anisotropic Eliashberg theory in PBEsol gives TiBeB (space group P63/mmc, #194) a superconducting temperature by anisotropic Eliashberg theory of 0.0 K.
anisotropic Eliashberg theory in PBEsol predicts that La6InGa (space group P4/mmm) has a superconducting temperature by anisotropic Eliashberg theory of 11.1 K.
anisotropic Eliashberg theory in PBEsol gives Nb4BAs3 (space group R3m) a superconducting temperature by anisotropic Eliashberg theory of 0.0 K.
anisotropic Eliashberg theory in PBEsol predicts that Li3Pb (space group Fm-3m, #225) has a superconducting temperature by anisotropic Eliashberg theory of 0.5 K.